Simulation summary

Crystal; Symmetry; Case; Method; Nearest-neighbor distance averaged over all atoms [Å]; Film thickness t from the outermost nuclear positions [Å]; Smallest interatomic separation [Å]
Hf₂N₆Ta₃Zr(101̄0) surface; P6̄2m, no. 189; 4.6 Å film; DFT-PBE; 2.044; 2.977; 1.980
CoNi₂Si₆(112̄0) surface; P3̄m1, no. 164; 3.8 Å film; DFT-PBEsol; 2.284; 2.070; 2.264
AuCuSn₂(010) surface; Imm2, no. 44; 10.7 Å film; DFT-PBE; 2.681; 10.40; 2.533
chalcopyrite silver gallium telluride(110) surface; -; 11.1 Å film; DFT-PBEsol; 2.628; 10.08; 2.522